Computed values

With transition-state theory on r2SCAN+rVV10, we obtain for the reaction H* + H* → H2(g) (recombinative desorption) at the two atoms of one dimer (Si-H and Si-H) on otherwise clean Si0.75Ge0.25 (001) surface with its 2×1 reconstruction (surface cell area 2.41 nm²) (remark: this method missed its lab check on barriers; one random arrangement of the alloy) a log10 of the rate constant of crossing the barrier in s⁻¹ (400 °C) of -4.4, a log10 of the rate constant of crossing the barrier in s⁻¹ (600 °C) of -0.3, a log10 of the rate constant of crossing the barrier in s⁻¹ (800 °C) of 2.3 and a log10 of the rate constant of crossing the barrier in s⁻¹ (1000 °C) of 4.1.

Calculations on the reaction Mg (adatom) + Ga (top layer) → Mg (top layer) + Ga (adatom) (an adatom's exchange into the top layer) on clean GaN(11-20) (1.14 nm² cell) with transition-state theory on rev-vdW-DF2//r2SCAN+rVV10 (remark: not checked against measurements) yield a log10 of the rate constant of crossing the barrier in s⁻¹ (700 °C) of 9.5, a log10 of the rate constant of crossing the barrier in s⁻¹ (900 °C) of 10.0 and a log10 of the rate constant of crossing the barrier in s⁻¹ (1100 °C) of 10.4.